First-principles data

We ran PBEsol+SOC on a (010) slab of Cr2MnAg2S6 (space group C2/m) (d_slab = 5.1 Å) (remark: doubtful: it includes the strain energy of another functional's geometry) and found that its surface energy is 0.70 J m-2.
We ran hybrid DFT (HSE06) on Na substituting for Zn in zinc-blende ZnO (1-in-16 replacement) and found that its calculated largest gap near EF is 2.540 eV and its calculated occupied-unoccupied gap is 0.000 eV. Measurements on undoped ZnO (zinc blende, F-43m) find a band gap of 3.27 eV.
We ran AM05 on Pb2Pt (space group I4/mcm) and found that its mean atomic volume is 23.7 Å3/atom.
When InRhZr (space group Amm2) is calculated with HSEsol, the calculated bandgap energy is 0.00 eV.